Computed values

According to GGA-PBEsol, the band of the O-H stretch of weakly hydrogen-bonded OH bonded to Si (mixed with the O-H stretch of hydrogen-bonded OH bonded to Hf; one mode per cell) at the reacting site after the step O-HfBr3* + H2O → O-HfBr2(OH)* + HBr (earlier: HfBr4 binds at O-H and loses Br as HBr) on α-cristobalite SiO2(101) with 4.9 single silanols per nm² (1.6 nm² cell) (remark: such values missed their lab check in r2SCAN+rVV10; the product may have lower forms) has a harmonic frequency ω of 3440 1/cm.